DFT results

[DFT-HSE06] alpha-quartz SiO₂, Si-site Pd, total spin moment of 2 μB in the 0 charge state and 1 μB in the -1 charge state, with a metastable structure in the 0 charge state (remark: a lower state was found; such energies were too low in their lab check): vertical emission energy if radiative (electron capture at charge 0) = 4.04 eV, vertical photoionization energy (electron release from charge -1) = 6.05 eV, vertical emission energy if radiative (hole capture at charge -1) = 1.77 eV, vertical photoionization energy (hole release from charge 0) = 3.79 eV